Simulation summary

r²SCAN predicts that D513 Cu2Al3(11-20) under a thin melt-quenched TiN layer (layer of 44 atoms per nm², mean of 2 samples, 142 Å² surface cell) (remark: a learned potential made the layer) has a d_Al-N (mean, added atom–substrate bonds) of 1.98 Å, a d_Al-Ti (mean, added atom–substrate bonds) of 2.96 Å and a d_Cu-Ti (mean, added atom–substrate bonds) of 2.96 Å. r²SCAN gives L12 Al3Li(111) under a thin melt-quenched TiN layer (layer of 43 atoms per nm², mean of 2 samples, 111 Å² surface cell) (remark: a learned potential made the layer) a d_Al-N (mean, added atom–substrate bonds) of 2.00 Å, a d_Al-Ti (mean, added atom–substrate bonds) of 2.94 Å, a d_Li-N (mean, added atom–substrate bonds) of 2.12 Å and a d_Li-Ti (mean, added atom–substrate bonds) of 2.98 Å. r²SCAN gives Al-terminated θ-CuAl2(110) under a thin melt-quenched TiN layer (layer of 44 atoms per nm², mean of 2 samples, cut with its top layer 1.35 Å above the next (Al) layer, termination variant 1, 163 Å² surface cell) (remark: a learned potential made the layer) a d_Al-N (mean, added atom–substrate bonds) of 1.97 Å and a d_Al-Ti (mean, added atom–substrate bonds) of 2.92 Å. r²SCAN gives melt-quenched TiN thin film on CsCl-type ScAl(110) (layer of 44 atoms per nm², mean of 2 samples, 128 Å² surface cell) (remark: a learned potential made the layer; the bare face reconstructs in this cell) a d_Al-N (mean, added atom–substrate bonds) of 1.98 Å, a d_Al-Ti (mean, added atom–substrate bonds) of 2.88 Å, a d_Sc-N (mean, added atom–substrate bonds) of 2.22 Å and a d_Sc-Ti (mean, added atom–substrate bonds) of 3.08 Å. r²SCAN predicts that Al-terminated θ-CuAl2(110) under a thin melt-quenched TaN layer (layer of 44 atoms per nm², mean of 2 samples, cut with its top layer 1.35 Å above the next (Al) layer, termination variant 1, 163 Å² surface cell) (remark: a learned potential made the layer) has a d_Al-N (mean, added atom–substrate bonds) of 1.96 Å and a d_Al-Ta (mean, added atom–substrate bonds) of 2.92 Å. r²SCAN gives CsCl-type IrAl(110) under a thin melt-quenched TiN layer (layer of 43 atoms per nm², mean of 2 samples, 101 Å² surface cell) (remark: a learned potential made the layer) a d_Al-N (mean, added atom–substrate bonds) of 2.19 Å, a d_Al-Ti (mean, added atom–substrate bonds) of 3.07 Å and a d_Ir-Ti (mean, added atom–substrate bonds) of 2.84 Å.